r²SCAN gives tetragonal Ba$_{2}$Zn$_{4}$In$_{3}$Al intermetallic (P$\bar{4}$m2) a states at the Fermi level per eV per atom of its element (Ba 5d) of 0.59, a states at the Fermi level per eV per atom of its element (Zn 3d) of 0.011, a states at the Fermi level per eV per atom of its element (In 5s) of 0.040, a states at the Fermi level per eV per atom of its element (In 5p) of 0.55 and a states at the Fermi level per eV per atom of its element (Al 3p) of 0.43.

r²SCAN+rVV10 predicts that monoclinic Ra$_{5}$SrSe$_{6}$ (radium strontium selenide) (C2/m) has a mean Bader basin volume (Ra) of 33.0 Å³, a mean Bader basin volume (Sr) of 21.2 Å³ and a mean Bader basin volume (Se) of 44.7 Å³.

r²SCAN predicts that orthorhombic V$_{5}$WMo$_{6}$ intermetallic (Immm) has an elastic constant (C44) of 63.1 GPa, an elastic constant (C55) of 135 GPa and an elastic constant (C66) of 61.4 GPa.

r²SCAN+rVV10 predicts that monoclinic CuBa$_{2}$O$_{2}$I (P2$_{1}$/m) has a mean Bader charge (Ba) of 1.51 e, a mean Bader charge (Cu) of 0.44 e, a mean Bader charge (O) of -1.33 e and a mean Bader charge (I) of -0.79 e.